Cu(001) surface [Fm-3m], 10.7 Å thick film; PBE+D3(BJ); density of states within about 0.2 eV of the Fermi energy 0.292 states/eV per atom
ZrSnS2Se2 [P2/m], isolated sheet, layer count 3; PBE+D3(BJ) (remark: doubtful); density of states within about 0.2 eV of the Fermi energy 0.150 states/eV per atom
Cr3NiSb4(10-10) surface [P-3m1], 10.3 Å thick film; DFT (LDA); density of states within about 0.2 eV of the Fermi energy 0.646 states/eV per atom; spin polarization P close to the Fermi level 5.43 %; largest local magnetic moment (spin contribution) 3.103 Bohr magnetons
CsCl-type TiCo(110) surface, 6.3 Å thick film; DFT-PBE; density of states within about 0.2 eV of the Fermi energy 0.747 states/eV per atom; spin polarization P close to the Fermi level 3.20 %; largest local magnetic moment (spin contribution) 0.435 Bohr magnetons
bcc Fe [Im-3m], (110) surface, 9.8 Å film; DFT-PBEsol; density of states within about 0.2 eV of the Fermi energy 1.147 states/eV per atom; spin polarization P close to the Fermi level 21.45 %; largest local magnetic moment (spin contribution) 2.413 Bohr magnetons
Ca2N(11-20) surface [R-3m], 3.6 Å thick film; DFT-PBE (remark: doubtful); density of states within about 0.2 eV of the Fermi energy 0.351 states/eV per atom
CoPtSi2 [P21]; DFT-PBEsol; density of states within about 0.2 eV of the Fermi energy 0.403 states/eV per atom
NbWTe4 [Cm], isolated sheet, layer count 2; DFT (r2SCAN); density of states within about 0.2 eV of the Fermi energy 0.487 states/eV per atom
Fe2PtNi(110) surface [Pmmm], 4.2 Å thick film; WC; density of states within about 0.2 eV of the Fermi energy 1.063 states/eV per atom; spin polarization P close to the Fermi level -61.46 %; largest local magnetic moment (spin contribution) 2.918 Bohr magnetons
mitrofanovite Pt3Te4(10-11) surface, 6.9 Å thick film; DFT-PBE; density of states within about 0.2 eV of the Fermi energy 0.434 states/eV per atom
bct Sn(110) surface [I4/mmm], 15.1 Å thick film; DFT (LDA); density of states within about 0.2 eV of the Fermi energy 0.523 states/eV per atom
WP [P-6m2]; DFT-PBEsol; density of states within about 0.2 eV of the Fermi energy 0.381 states/eV per atom; average v_F 6.849 10⁵ m/s